Computed values

Mg-Ga compound MgGa2 [#194] by r2SCAN → density 4.94 g/cm³, energy above competing phases -6 meV/atom, cohesive energy 2.61 eV/atom, states at Fermi level 0.23 per eV per atom
niobium hydride NbH3 [#223] by r2SCAN → density 6.35 g/cm³, energy above competing phases 232 meV/atom, states at Fermi level 0.38 per eV per atom
Sb2(AsO4)(PO4) [#11] by r2SCAN → density 4.53 g/cm³, energy above competing phases 15 meV/atom, cohesive energy 4.53 eV/atom
K16Si7O12 [#218] by r2SCAN → density 2.45 g/cm³, cohesive energy 3.99 eV/atom
platinum germanide PtGe2 [#225] by r2SCAN → density 10.32 g/cm³, states at Fermi level 0.34 per eV per atom
SiH2 [#62] by r2SCAN+rVV10 → density 1.02 g/cm³, cohesive energy 3.11 eV/atom
TlPb2Se2F [P3m1] by r2SCAN+rVV10 → density 8.47 g/cm³, energy above competing phases 41 meV/atom, cohesive energy 3.52 eV/atom
scandium titanium nitride ScTiN2 [#166] by r2SCAN → density 4.86 g/cm³, cohesive energy 6.63 eV/atom, states at Fermi level 0.248 per eV per atom
sodium scandium selenide NaSc4Se5 [#194] by r2SCAN+rVV10 → density 4.71 g/cm³, energy above competing phases 7 meV/atom, cohesive energy 5.00 eV/atom, states at Fermi level 0.33 per eV per atom
CsCl-type HoHg by r2SCAN → density 12.26 g/cm³, states at Fermi level 0.65 per eV per atom
TlGaS3 [Cmc21] by r2SCAN+rVV10 → density 5.29 g/cm³, energy above competing phases 146 meV/atom, cohesive energy 3.39 eV/atom
Li-Pb compound LiPb2 [#141] by r2SCAN → density 8.77 g/cm³, energy above competing phases 32 meV/atom, cohesive energy 2.59 eV/atom, states at Fermi level 0.45 per eV per atom
2H-LiNbS2 by r2SCAN → density 4.29 g/cm³, energy above competing phases -61 meV/atom, cohesive energy 4.98 eV/atom
AcPaPt2P2 [P-3m1] by r2SCAN → density 11.98 g/cm³, energy above competing phases -18 meV/atom, cohesive energy 6.05 eV/atom, states at Fermi level 0.41 per eV per atom
potassium bismuth copper sulfide KBi2CuS4 [#12] by r2SCAN+rVV10 → density 5.47 g/cm³, energy above competing phases 40 meV/atom, cohesive energy 3.43 eV/atom
LiSb5S8 [#2] by r2SCAN+rVV10 → density 4.27 g/cm³, energy above competing phases 0 meV/atom, cohesive energy 3.33 eV/atom
SiO2 [#33] by r2SCAN+rVV10 → density 2.08 g/cm³, energy above competing phases 37 meV/atom, cohesive energy 6.52 eV/atom; vs experiment: SiO2 (hexagonal): density = 2650 kg/m³, or 2.65 g/cm³ (298 K); SiO2 (α): cohesive energy = 1851 kJ/mol (0 K, from formation enthalpies)
Y3Ru3SiAs2 [#189] by r2SCAN → density 7.68 g/cm³, cohesive energy 5.71 eV/atom, states at Fermi level 0.211 per eV per atom
Ca7Mg5Te4O24 [#146] by r2SCAN → density 4.62 g/cm³, energy above competing phases 37 meV/atom, cohesive energy 5.00 eV/atom
ZrBe2H [P-6m2] by r2SCAN → density 4.47 g/cm³, energy above competing phases 81 meV/atom, cohesive energy 4.22 eV/atom, states at Fermi level 0.28 per eV per atom
cesium scandium oxide CsScO2 [#160] by r2SCAN → density 5.38 g/cm³, energy above competing phases 144 meV/atom, cohesive energy 5.37 eV/atom
Ti-Re compound TiRe2 [#139] by r2SCAN → density 15.63 g/cm³, energy above competing phases 11 meV/atom, cohesive energy 6.98 eV/atom, states at Fermi level 0.51 per eV per atom
potassium lithium vanadium fluoride K2LiVF6 [#225] by r2SCAN+U → density 3.26 g/cm³, energy above competing phases -33 meV/atom
copper indium chromium sulfide Cu2InCrS4 [#6] by r2SCAN → density 4.93 g/cm³, energy above competing phases 78 meV/atom, cohesive energy 3.82 eV/atom